[PBEsol on r2SCAN geometries] hexagonal AlN (aluminum nitride) (space group P63mc, hexagonal), Mn replacing Al at the I_2 fault, (0001) plane,, defect charge of -1 (remark: not checked against measurements): dopant segregation energy at the site closest to the fault plane, taken from the side of the polar fault with the lower dopant energy, negative values meaning segregation is favored = 0.016 eV, dopant segregation energy at the most favorable site near the fault, taken from the side of the polar fault with the lower dopant energy, negative values meaning segregation is favored = -0.075 eV
[PBEsol on r2SCAN geometries] hexagonal Ru (ruthenium) (space group P63/mmc, hexagonal), Ag replacing Ru at the coherent twin interface with (10-11) twin plane (remark: not checked against measurements): segregation energy E_seg at the fault-plane site with the smaller atomic volume, negative if segregation is favourable = -0.070 eV, segregation energy at the lowest-energy site near the fault (negative = bound) = -0.182 eV
[RPBE on r2SCAN geometries] cubic Ta (tantalum) (space group Im-3m, cubic), substitutional Be on the Ta site at the maximum of the generalized stacking fault energy (GSFE) curve for 1/2[1-11] slip on the (110) plane (remark: not checked against measurements): E_seg at the site nearest the fault plane, negative for binding = -0.230 eV
[PBEsol on r2SCAN geometries] cubic BN (boron nitride) (space group F-43m, cubic), Na in an interstitial site at the coherent twin boundary with (111) twin plane, rotation-type twin, total supercell charge +1 (remark: not checked against measurements): minimum segregation energy over sites in the planar fault, for the side of the polar fault on which the defect has the lower energy, negative if bound to the fault = -1.931 eV
[r²SCAN] cubic RuAl (ruthenium aluminide) (space group Pm-3m, cubic), Pt substituting for Al at the (110) antiphase boundary, 1/2[1-11] shift, after a sideways translation away from the ideal geometry (remark: not checked against measurements): E_seg at the site nearest the fault plane, negative for binding = -0.512 eV
[r2SCAN (VASP)] cubic InP (indium phosphide) (space group F-43m, cubic), Te_P at the (111) intrinsic stacking fault, defect charge of +1 (remark: not checked against measurements; uncertain by about 0.005 eV from the potential step across the fault): dopant segregation energy at the site closest to the fault plane, taken from the side of the polar fault with the lower dopant energy, negative values meaning segregation is favored = 0.005 eV, dopant segregation energy at the most favorable site near the fault, taken from the side of the polar fault with the lower dopant energy, negative values meaning segregation is favored = -0.009 eV
[r2SCAN (VASP)] cubic InSb (indium antimonide) (space group F-43m, cubic), Bi_Sb at the (111) intrinsic stacking fault, defect charge of 0 (remark: not checked against measurements): E_seg at the site nearest the fault plane, negative for binding = -0.003 eV, segregation energy at the lowest-energy site near the fault (negative = bound) = -0.006 eV
[r²SCAN] cubic Cu (copper) (space group Fm-3m, cubic), S replacing Cu at the coherent twin interface with (111) twin plane (remark: not checked against measurements): E_seg at the site nearest the fault plane, negative for binding = -0.073 eV